DFT results

r2SCAN run on beta-trilithium antimonide, +3% equibiaxial strain in (001), other strain components zero finished: energy difference ΔE with respect to the unstrained lattice = 6.374 meV atom⁻¹, average in-plane normal stress (+ tensile, − compressive) = 1.917 GPa
PBEsol run on CsKPbF6 in No. 156, (0001) biaxial strain, ε = -2% finished: energy difference ΔE with respect to the unstrained lattice = 2.032 meV atom⁻¹, average in-plane normal stress (+ tensile, − compressive) = -0.909 GPa
rigid-ion Morse (force field) run on ordered Mg0.5Zn0.5O in No. 156, +4.5% [0001] uniaxial strain, lateral dimensions fixed finished: energy difference ΔE with respect to the unstrained lattice = 11.41 meV atom⁻¹, longitudinal stress in uniaxial tension (+) or compression (−) = 6.973 GPa
Tersoff (force field) run on Ge2Si in No. 164, (0001) biaxial strain, ε = -0.75% finished: energy difference ΔE with respect to the unstrained lattice = 1.504 meV atom⁻¹, average in-plane normal stress (+ tensile, − compressive) = -1.496 GPa
PET-MAD-S 1.6 (machine-learned potential) run on Ir (iridium), +1.6% [110] uniaxial strain, lateral dimensions fixed finished: energy difference ΔE with respect to the unstrained lattice = 5.924 meV atom⁻¹, longitudinal stress in uniaxial tension (+) or compression (−) = 8.021 GPa
PBEsol run on AlAs (aluminium arsenide), +4.5% shear deformation between [001] and [110] finished: energy difference ΔE with respect to the unstrained lattice = 7.430 meV atom⁻¹, stress in shear = 2.316 GPa
PET-OMat-S (machine-learned potential) run on Y5InN6 in No. 10, (010) biaxial strain, ε = +1.6% finished: energy difference ΔE with respect to the unstrained lattice = 7.051 meV atom⁻¹, average in-plane normal stress (+ tensile, − compressive) = 4.876 GPa
MACE-MPA-0+D3(BJ) (machine-learned potential) run on ZnWO4 (zinc tungsten oxide) in No. 13, +1% uniaxial strain parallel to [010] finished: energy difference ΔE with respect to the unstrained lattice = 0.474 meV atom⁻¹, longitudinal stress in uniaxial tension (+) or compression (−) = 1.315 GPa
GFN1-xTB (tight binding) run on GeC (germanium carbide) in No. 166, -1.5% equibiaxial strain in (0001), other strain components zero finished: energy difference ΔE with respect to the unstrained lattice = 6.804 meV atom⁻¹, average in-plane normal stress (+ tensile, − compressive) = -5.846 GPa
PET-OMat-S (machine-learned potential) run on Au3Cu in No. 221, +2.4% shear deformation between [110] and [001] finished: energy difference ΔE with respect to the unstrained lattice = 0.961 meV atom⁻¹, stress in shear = 0.786 GPa
r2SCAN run on TeO2 (tellurium(IV) oxide) in No. 43, -1% uniaxial strain parallel to [010] finished: energy difference ΔE with respect to the unstrained lattice = 0.640 meV atom⁻¹, longitudinal stress in uniaxial tension (+) or compression (−) = -1.199 GPa
r2SCAN run on Ba2InPO6 in No. 225, (001) biaxial strain, ε = +0.75% finished: energy difference ΔE with respect to the unstrained lattice = 1.196 meV atom⁻¹, average in-plane normal stress (+ tensile, − compressive) = 2.030 GPa
PET-OMAD-S (machine-learned potential) run on CdHfO3 (cadmium hafnate) in No. 148, +2.4% equibiaxial strain in (10-10), other strain components zero finished: energy difference ΔE with respect to the unstrained lattice = 13.96 meV atom⁻¹, average in-plane normal stress (+ tensile, − compressive) = 6.828 GPa
CHGNet 0.3.0 (machine-learned potential) run on L12 TiPd3 in No. 221, +3% [111] uniaxial strain, lateral dimensions fixed finished: energy difference ΔE with respect to the unstrained lattice = 7.311 meV atom⁻¹, longitudinal stress in uniaxial tension (+) or compression (−) = 4.996 GPa
r2SCAN run on BaYSe2F in No. 123, -3% equibiaxial strain in (001), other strain components zero finished: energy difference ΔE with respect to the unstrained lattice = 25.94 meV atom⁻¹, average in-plane normal stress (+ tensile, − compressive) = -5.495 GPa
PBEsol run on Sr2Sb2O2S3 in No. 12, (001) biaxial strain, ε = -2.4% finished: energy difference ΔE with respect to the unstrained lattice = 9.136 meV atom⁻¹, average in-plane normal stress (+ tensile, − compressive) = -2.976 GPa